{"compound": "YZn2Ga", "space_group": "Amm2", "method": "r2SCAN+SOC", "volume per atom [A^3/atom]": 18.2}
{"compound": "Mo2Ru3Ir2Rh", "space_group": "No. 38", "method": "HSE03+SOC", "volume per atom [A^3/atom]": 13.9}